TaSi2P4 in R3m; optB86b-vdW; density 4.47 g/cc; energy relative to competing phases 82 meV/atom; electronic DOS g(EF) 0.32 per eV per atom
tetragonal ZrNb₂SnH₆ in I4/mmm, tetragonal; DFT (r2SCAN); density 6.75 g/cc; energy relative to competing phases 87 meV/atom; energy of cohesion 3.84 eV per atom; electronic DOS g(EF) 0.28 per eV per atom
monoclinic Sr₂La₂TaNbV₂O₁₂ in Pc, monoclinic; r2SCAN+U; density 6.60 g/cc; energy relative to competing phases 0 meV/atom
hexagonal Ti₇NbN₈ in P6₃/mmc, hexagonal; DFT (r2SCAN); density 5.82 g/cc; energy relative to competing phases 3 meV/atom; energy of cohesion 6.70 eV per atom; electronic DOS g(EF) 0.44 per eV per atom
Zn2Ga3N4 in Amm2; DFT (r2SCAN); density 5.11 g/cc; energy of cohesion 3.75 eV per atom
cubic InGa₃Sb₄ in P4̄3m, cubic; r2SCAN+rVV10; density 5.62 g/cc; energy relative to competing phases 14 meV/atom; energy of cohesion 3.06 eV per atom
Fe5TiO8 in R-3m; DFT (r2SCAN); density 5.10 g/cc; energy relative to competing phases 43 meV/atom; energy of cohesion 5.52 eV per atom; electronic DOS g(EF) 0.44 per eV per atom
α-MgH₂ in P4₂/mnm, tetragonal; DFT (r2SCAN); density 1.45 g/cc; energy relative to competing phases -265 meV/atom; energy of cohesion 2.39 eV per atom [lab value: density 1.45 g/cm³, cohesive energy 2.27 eV per atom]
Ti4P3S in P63/mmc; DFT (r2SCAN); density 4.24 g/cc; energy relative to competing phases 41 meV/atom; energy of cohesion 5.34 eV per atom; electronic DOS g(EF) 0.55 per eV per atom
monoclinic GdBiFe₂O₆ in Pm, monoclinic; DFT (r2SCAN); density 7.78 g/cc; energy of cohesion 5.30 eV per atom
cubic MgZr₃ in Pm3̄m, cubic; DFT (r2SCAN); density 5.51 g/cc; energy relative to competing phases 56 meV/atom; energy of cohesion 4.65 eV per atom; electronic DOS g(EF) 0.96 per eV per atom
Ba3MgTe2S3 in P63/mcm; r2SCAN+rVV10; density 4.87 g/cc; energy relative to competing phases 28 meV/atom; energy of cohesion 4.44 eV per atom; electronic DOS g(EF) 0.13 per eV per atom
CdIn4P4S in R3m; DFT (r2SCAN); density 4.70 g/cc; energy relative to competing phases 8 meV/atom; energy of cohesion 3.17 eV per atom
rhombohedral BiInSe₂ in R3̄m, rhombohedral; DFT (r2SCAN); density 6.96 g/cc; energy relative to competing phases 107 meV/atom; energy of cohesion 2.86 eV per atom; electronic DOS g(EF) 0.01 per eV per atom
Tl2Sb2O(PO4)2 in Pbcn; DFT (r2SCAN); density 5.11 g/cc; energy of cohesion 4.58 eV per atom
orthorhombic NdZn₄ in Cmcm, orthorhombic; DFT (r2SCAN); density 7.27 g/cc; energy relative to competing phases -8 meV/atom; electronic DOS g(EF) 0.44 per eV per atom
Ca2SnSiO4I2 in P-1; r2SCAN+rVV10; density 4.45 g/cc; energy of cohesion 5.19 eV per atom
Zn2Ge5N8 in P21/m; DFT (r2SCAN); density 5.73 g/cc; energy of cohesion 4.22 eV per atom
cubic Sc₂RuAl in Fm3̄m, cubic; DFT (r2SCAN); density 5.11 g/cc; energy relative to competing phases 64 meV/atom; energy of cohesion 5.04 eV per atom; electronic DOS g(EF) 0.54 per eV per atom
monoclinic MgP₈Te in P2₁/m, monoclinic; r2SCAN+rVV10; density 2.87 g/cc; energy relative to competing phases 40 meV/atom; energy of cohesion 3.44 eV per atom
cubic Ba₂ZnSbO₆ in Fm3̄m, cubic; r2SCAN+rVV10; density 6.82 g/cc; energy relative to competing phases 51 meV/atom; energy of cohesion 4.84 eV per atom; electronic DOS g(EF) 0.65 per eV per atom
SrAlSn in P63mc; DFT (LDA); density 4.72 g/cc; energy relative to competing phases 46 meV/atom; electronic DOS g(EF) 0.40 per eV per atom
Ga2BiSb2 in Cmc21; DFT (r2SCAN); density 6.27 g/cc; energy relative to competing phases 39 meV/atom; energy of cohesion 2.76 eV per atom
tetragonal Zr₂Nb₇Cd₉ in P4/mmm, tetragonal; DFT (r2SCAN); density 8.33 g/cc; energy relative to competing phases 70 meV/atom; energy of cohesion 3.66 eV per atom; electronic DOS g(EF) 0.83 per eV per atom
tetragonal Co₈Pt in I4/mmm, tetragonal; DFT (r2SCAN); density 10.74 g/cc; energy relative to competing phases 35 meV/atom; energy of cohesion 4.85 eV per atom; electronic DOS g(EF) 0.71 per eV per atom
AgBS2 in I-42d; r2SCAN+rVV10; density 4.76 g/cc; energy relative to competing phases 22 meV/atom; energy of cohesion 4.25 eV per atom
hexagonal YCoSn in P6̄2m, hexagonal; DFT (r2SCAN); density 7.31 g/cc; energy relative to competing phases 133 meV/atom; energy of cohesion 4.47 eV per atom; electronic DOS g(EF) 0.46 per eV per atom
monoclinic Pt₅Ge₂ in C2/c, monoclinic; DFT (r2SCAN); density 16.40 g/cc; energy relative to competing phases 3 meV/atom; energy of cohesion 5.53 eV per atom; electronic DOS g(EF) 0.47 per eV per atom
tetragonal TaAu₂ in I4/mmm, tetragonal; r2SCAN+rVV10; density 18.63 g/cc; energy relative to competing phases 123 meV/atom; energy of cohesion 5.30 eV per atom; electronic DOS g(EF) 0.53 per eV per atom
monoclinic Y₂O₂Te in C2/c, monoclinic; DFT (r2SCAN); density 5.77 g/cc; energy relative to competing phases -110 meV/atom; energy of cohesion 6.50 eV per atom
rhombohedral K₂ZnSb in R3m, rhombohedral; DFT (r2SCAN); density 2.61 g/cc; energy relative to competing phases 149 meV/atom; energy of cohesion 1.79 eV per atom; electronic DOS g(EF) 0.39 per eV per atom
trigonal PtS₂ in P3̄m1, trigonal; vdW-DF-cx; density 8.17 g/cc; energy relative to competing phases -105 meV/atom [lab value: density 7.66 g/cm³ (hexagonal, powder)]